First-principles data

When decohesion between adjacent (11-20) planes in Bi in R-3m (A7 structure, cleaved between atomic layers separated by 2.27 Å) is calculated with r2SCAN, the density of broken bonds is 12.3 per nm² and the longitudinal elastic stiffness along the plane's normal is 71 GPa.
We ran r2SCAN on decohesion between adjacent (010) planes in TiSi2 in Cmcm (C49, lattice axes ordered a < c < b, fracture plane in a 1.57 Å gap between atomic planes, Si in the outer layer of each face) and found that its density of broken bonds is 47.7 per nm² and its longitudinal elastic stiffness along the plane's normal is 196 GPa.
When decohesion between adjacent (100) planes in HfO2 in P42/nmc (tetragonal polymorph, symmetric Hf+O termination, cut at an interlayer spacing of 1.79 Å) is calculated with r2SCAN, the density of broken bonds is 21.6 per nm² and the longitudinal elastic stiffness along the plane's normal is 407 GPa.
When cleavage on the (111) plane of BeTe in F-43m (cut between atomic planes 2.45 Å apart, with Be outermost on one side and Te on the other) is calculated with r2SCAN, the density of broken bonds is 7.2 per nm² and the longitudinal elastic stiffness along the plane's normal is 129 GPa.
We ran r2SCAN on decohesion between adjacent (001) planes in NbP in I41md (structure type: NbAs, bulk layer spacing at the cut: 1.91 Å, terminations of the two faces: Nb/P) and found that its density of broken bonds is 17.9 per nm² and its longitudinal elastic stiffness along the plane's normal is 281 GPa.